Computed values

Within r2SCAN+U, Co2 O9 Rh1 Sr3 [C2] is found to have an electron density of states mass of 3.8 m_e, an effective density of conduction states at 300 K of 1.9e+20 per cm³, a distance to the next conduction band of its spin of 0.16 eV, a hole mass of 5.8 m_e, a hole density of states mass of 5.5 m_e and an effective density of valence states at 300 K of 3.3e+20 per cm³. Within r2SCAN shifted to the HSE06 gap, F8 Ge1 Hg1 Li2 [C2/m] is found to have an onset of direct absorption at 1 per μm of 5.75 eV, a theoretical onset above band gap of 0.81 eV, an onset of direct absorption at 10 per μm of 7.05 eV, a direct absorption at 589 nm of 0.00 per μm and an efficiency of an ideal solar cell 0.5 μm thick by direct absorption of 0.0 %. Within r2SCAN, Pd2 Ru1 Ta1 [P4/mmm] is found to have a resistivity times mean free path along worst axis of 16.3 ×10⁻¹⁶ Ω m². Within r2SCAN, Na3AlH6 [Fm-3m] is found to have a mean Bader charge (Na) of 0.86 e, a mean Bader charge (Al) of 2.37 e and a mean Bader charge (H) of -0.83 e. Within r2SCAN+rVV10, Ba1 S2 [I4/mcm] is found to have a hole mass (in the ab plane) of 0.45 m_e and a hole mass (along c) of 3.1 m_e. Within r2SCAN, C2 K1 Pt1 Rb1 [P3m1] is found to have a field gradient Vzz (Rb) of 6.54 ×10²¹ V/m², a field gradient's asymmetry (Rb) of 0.00, a quadrupole coupling size (Rb) of 21.1 MHz, a highest NQR line (Rb) of 10.6 MHz, a field gradient Vzz (K) of 2.59 ×10²¹ V/m² and a field gradient's asymmetry (K) of 0.00. Within r2SCAN, Co3Pt2 [Fdd2] is found to have a nearest neighbours (Co–Co) of 2.37 Å and a nearest neighbours (Co–Pt) of 2.54 Å. Within r2SCAN+rVV10, Bi1 Cr1 K2 Se4 [P2/m] is found to have a mean Bader basin volume (K) of 21.5 Å³, a mean Bader basin volume (Bi) of 23.2 Å³, a mean Bader basin volume (Cr) of 11.8 Å³ and a mean Bader basin volume (Se) of 34.1 Å³.